{"compound": "Ir", "space_group": "Fm-3m", "system": "randomly placed interstitial N atoms, 12.0 per 100 lattice sites", "method": "PBEsol", "density of states at the Fermi level [states/(eV atom)]": 0.91}
{"compound": "AlRh", "space_group": "Pm-3m", "system": "randomly placed Rh vacancies, 2.8 per 100 lattice sites, or 6% of the Rh sites", "method": "PBEsol", "density of states at the Fermi level [states/(eV atom)]": 0.23}